With HSE06 ΔSCF on r²SCAN geometries, we obtain for the indium–vacancy pair (VGe–InGe) in Ge-I (at the measured lattice, charge -1, atom: In with 6 Ge at 2.83 to 2.88 Å, part of the defect) (remark: such values missed their lab check, which had only other elements; the ground state's spin is unsure; one k-point can split like atoms by about 0.3 eV) an In 3d core-level binding energy shift relative to substitutional In on the Ge site in charge state -1 of 0.46 eV.
Calculations on molybdenum impurity atoms dissolved in V₂N (P3̄1m, #162) (Δμi ≤ 0 and vacancy E_f ≥ 0 as the only bounds on the rich limits, no limits from other compounds) with PBEsol on r²SCAN geometries (remark: not checked against measurements) yield an activation energy for interstitial diffusion at equilibrium under V-rich conditions, referenced to the most stable site of 6.45 eV and an activation energy for interstitial diffusion at equilibrium under N-rich conditions, referenced to the most stable site of 8.14 eV.
With optB88-vdW on rev-vdW-DF2 geometries, we obtain for an ordered monolayer of the phosphonic acid C12H24F3O3P (R-PO(OH)2 → RPO3H* + ½ H2, R = 12,12,12-trifluorododecyl) on pristine (111) facet of Ir (3.93 molecules per square nanometre, with 1 in the computational cell) (remark: not checked against measurements; noisy by about 0.05 eV) a surface work function prior to functionalisation of 5.77 eV.
Calculations on the reaction WO2Cl2* → WOCl2* + O* on Si-terminated tetragonal WSi2(112) precovered with 14.5 Si per nm² (1.24 nm² cell) with harmonic transition-state theory on optB88-vdW//rev-vdW-DF2 (remark: the same calculation in rev-vdW-DF2 missed its lab check on clean surfaces' barriers; the saddle has no imaginary mode on a rigid slab; the search may have missed a lower arrangement of the layer; the saddle is mainly another motion than the bond's breaking; may be too fast, as any rise to the separated fragments isn't counted) yield a reactive sticking coefficient at 300 °C (log10) of 0.0.
With r²SCAN+rVV10, we obtain for the band of the N-H stretch of hydrogen-bonded NH bonded to two B and Si (one mode per cell) at the reacting site after the step N-H* + B2H6 → N-B2H5* + H2 on β-phase Si₃N₄ (0001) surface with areal densities of 6.0 NH₂/nm² and 6.0 NH/nm² (in-plane cell area of 1.5 nm²) (remark: not checked against measurements; the product may have lower forms) an infrared intensity per cell for polarization perpendicular to the surface of 75 km/mol.
Calculations on a vacancy on the phosphorus sublattice (VP) in zinc-blende GaP (net magnetization 1 μB (q = +2), 0 μB (q = +1)) with DD-r²SCAN + one-dimensional multiphonon theory with HSE06 coupling (remark: one charge is never the lowest (negative U); such values missed their lab check badly, and real capture can be far faster) yield a direct nonradiative multiphonon hole capture cross section at T = 300 K, initial charge state +1 of 7.4e-19 cm².
With r²SCAN, we obtain for substitutional Sn on the Ga site at the Ga-core vacancy-type Frank partial in GaAs (F4̄3m, #216) (1/3⟨111⟩ partial dislocation, line along ⟨110⟩, fault in the (111) plane, core configuration of lowest energy found, periodic images of the defect 16.0 Å apart along the line) a nearest-neighbor distance of Sn in bulk, q = +1 of 2.60 Å and a net charge on the tin atom from Löwdin population analysis, for the bulk defect with total charge +1 of 0.50 e.
Calculations on an isolated 1.75 nm thick (112) slab of NbP (I4₁md, #109) (asymmetric slab of 16 atomic layers, Nb-terminated top surface) with PBEsol on rescaled r²SCAN geometries (remark: functionals differ widely on its moments) yield a maximum atomic magnetic moment of 0.00 μ_B.
With r²SCAN with HSE06 band edges + a polaron self-interaction correction, we obtain for magnesium incorporated on the silicon sublattice (MgSi) in ZrSiO₄ (I4₁/amd, #141) a zero-phonon energy for electron capture at a centre of charge -1 of 4.75 eV, a Franck-Condon shift dFC for capture of an electron by a center of charge -1 of 1.30 eV, a mean phonon energy of the q → q − 1 electron-capture transition with q = -1 of 59 meV, a lower-bound Huang-Rhys factor for capture of an electron by the defect with charge -1 of 22.0, a classical electron capture barrier for charge state -1 of 2.30 eV and a luminescence band width at 300 K for capture of an electron by the defect with charge -1 of 0.72 eV.
Calculations on a magnesium adatom on ruthenium (101̄0) with RPBE (remark: the same calculation in r2SCAN+rVV10 missed its lab check on barriers; the program warned about an electronic state; the slab's magnetism may be an artefact) yield a lowest-barrier direction's hop activation energy of 0.119 eV and a hopping barrier in the direction with the second-lowest diffusion barrier of 0.687 eV.
With r²SCAN+rVV10 on rescaled r²SCAN geometries, we obtain for carbon in an interstitial position (Cᵢ) in Ta₅N₆ (P6₃/mcm, #193) (ground-state configuration, C kicks out N and occupies its site, 1 N neighbours, host N off lattice sites, μ_C from diamond) (remark: not checked against measurements; the real crystal is probably full of vacancies, unlike this ideal one) a solution energy without ZPE correction of 3.80 eV.
With rev-vdW-DF2//r²SCAN+rVV10, we obtain for the reaction NMe2* → NMe* + CH3* (ligand's decomposition on a metal; following HNMe2 → NMe2* + H) on clean rhodium (111) surface (A = 0.99 nm² per surface cell) (remark: not checked against measurements; its electronic state is in doubt; r2SCAN+rVV10's magnetism here may be an artefact) a forward activation energy of 1.53 eV and a backward reaction barrier of 1.65 eV.
With r²SCAN ΔSCF on r²SCAN+rVV10 geometries, we obtain for a C atom (in C2H5Zn; bonded to 3 H and C) of reacted ZnEt2 (split into C2H5Zn (on C and Si) and C2H5 (on Si)) on clean hexagonal 4H-SiC(112̄0) (adsorbed at an areal density of 0.93/nm²) (remark: not checked against measurements; other products may be lower) a ΔBE(C 1s) relative to the C bonded to 3 H and C in gaseous diethylzinc of -0.13 eV, an initial-state part of the C 1s shift (relative to C bonded to 3 H and C in gaseous ZnEt2) of 1.44 eV and a final-state (screening) part of the C 1s shift relative to C bonded to 3 H and C in gaseous ZnEt2 of -1.57 eV.
Calculations on the aqueous cleavage of the In-O bond of In(OH)₂(H₂O)-OSn(OH)₃ (a cluster model of an oxide of In, Ga, Zn or Sn, such as IGZO or ITO) by HF₂⁻ (3 additional explicit water molecules, 1 M etchant, pathway in which the metal first binds the incoming group) with ωB97M-V/C-PCM//B3LYP-D4 (remark: this method missed its lab check; includes the metal's uptake of water; the metal may hold too few waters; forms with a further bridge, which can be much lower, were left out) yield a Gibbs free energy of the product complex relative to the separated reactants at 25 °C of -136.8 kJ/mol.
With binary-encounter-Bethe (BEB) theory on Hartree-Fock orbitals with an ωB97M-V threshold, we obtain for gaseous BH(NH3) (name: amminehydridoboron) (remark: this method missed its lab check; a ground state's spin is unsure) a total electron-impact ionization cross section at the peak of 6.77 Å².
With r²SCAN+rVV10//rev-vdW-DF2, we obtain for the reaction Ti(CH3CH(CH3)O)* → TiO* + CH3CHCH3* on N/Ti-terminated TiN(100) (remark: this method puts whole depositions too far uphill) a reaction energy at infinite separation of the adsorbed species of -0.68 eV.
With ωB97M-V/SMD//B3LYP-D4 with 12 explicit outer waters, we obtain for the aqueous half-reaction [TeOF4(OH)]⁻ + 2 H⁺ + 2 e⁻ ⇌ [TeF4(OH)]⁻ + H2O (remark: the method's mean absolute error on like measurements is 0.19 V) an E° vs SHE of 1.26 V.
With ωB97X-D3(BJ), we obtain for the transition state of the gas-phase reaction HfCp2Cl2 + SiH(OSiH3)3 → HfHCpCl2 + Si(OSiH3)3(cyclo[CHCHCHCHCH]) (singlet path; second reactant: a molecular model of a hydride; surface modeled: silica) a modulus of the imaginary frequency ω‡ of 58 cm-1, a bond length d_Hf–Si of the additional bond between the two reacting species of 3.53 Å, an order of the additional hafnium-silicon bond between the two reacting species from Mayer analysis of 0.13, a bond length d_C–Si of the additional bond between the two reacting species of 2.59 Å, an order of the additional carbon-silicon bond between the two reacting species from Mayer analysis of 0.17 and a net Hirshfeld charge on the first reactant moiety of 0.26 e.
With ωB97M-V/C-PCM//B3LYP-D4, we obtain for the aqueous etch step in which OH⁻ breaks the Si-N bond of Si(NH₂)₂-NH in silicon nitride modeled as the ring cluster Si(NH₂)₂NH(SiH₂NH)₃ (1 M etchant, 3 more waters treated explicitly, associative channel) (remark: this method missed its lab check; the change with temperature is unreliable; ωB97M-V's Si-N barriers are far below those from measured etch rates) a log10 of the Eyring rate constant per bond (s⁻¹) at 80 °C and 1 M etchant of -1.3.
With r²SCAN ΔSCF on r²SCAN+rVV10 geometries, we obtain for a surface Ga atom (bonded to 3 O, and to N of the adsorbate; level with the adsorbate-free surface's top heavy atom) beside reacted SiH3(NiPr2) (split into C6H16NSi (on Ga and O) and H (on Ga)) on bare β-Ga2O3(010) (coverage 0.73 per nm²) (remark: its lab check passed, but had no case like this; the surface is metastable, as it has a lower form; its calibration, in a metal, may not carry over; other products may be lower) a Ga 2p3/2 binding energy (referenced to the vacuum level of the adsorbate-free surface, calibrated to one measured line) of 1123.68 eV.
Calculations on the gas-phase abstraction Rh(Me-amd)(CO)₂ + NH₂ → Rh(CH₃NC(CH₂)NCH₃)(CO)₂ + NH₃ (Me-amd: N,N'-dimethylacetamidinate) with PBE0-D3(BJ)//ωB97X-D3(BJ) (remark: the same calculation in ωB97M-V missed its lab check on activation energies) yield a 298 K activation enthalpy for the doublet channel measured from the separated-reactant asymptote of 12.2 kJ/mol.
With HSE06 on r²SCAN geometries, we obtain for AlN (P63mc) with Se on 2.78% of the N sites (1.3×10²¹ cm⁻³) (periodic array of neutral dopants, at the undoped r2SCAN lattice, site symmetry m, no spin-orbit coupling) (remark: not checked against measurements) a net magnetic moment per dopant of 1 μ_B, a magnetic moment of the selenium atom of 0.00 μ_B and a magnetic moment on the neighbours of Se of 0.12 μ_B.
Calculations on an R-type GaSe bilayer shifted halfway from AbbA BccB to AbbA CaaC stacking (ε_biaxial = +2%, registry given bottom first, anions in caps) with HSE06-D3(BJ) on r²SCAN+rVV10 geometries (remark: not checked against measurements; sensitive to the layer spacing, which this method didn't relax) yield a stacking energy relative to AbbA BccB of 22.92 meV per unit cell.
Calculations on the vacancy-gallium pair (VO–GaHf) in HfZrO₄ (Pc, #7) (O site, CN = 2 Hf + 1 Zr, ⟨d⟩ = 2.11 Å, M = 0 μB (q = -1) and 1 μB (q = -2)) with r²SCAN yield a ΔQ (-1/-2) of 3.61 amu^½ Å and a maximum displacement of any atom between the q = -1 and q = -2 geometries of 0.34 Å.